Task: estimate the r2SCAN+U result for La2CoRhO6 [C2/m].
Answer: theoretical energy gap 0.00 eV

Task: estimate the HSE06 result for Cu₃PO₄ [No. 31].
Answer: theoretical energy gap 1.90 eV

Task: estimate the HSE06 result for Na₂PdTe₂ [No. 71].
Answer: theoretical energy gap 0.30 eV

Task: estimate the DD-RSH-CAM with spin-orbit coupling result for Ba₂InS₃Br [No. 38].
Answer: theoretical energy gap 3.93 eV